First-principles data

PBEsol predicts that LuLaSe₃ [Pnma, orthorhombic] has a bulk modulus of 61 GPa.
PBEsol gives CdAlGaSe3Te [P1] a bulk modulus of 34 GPa.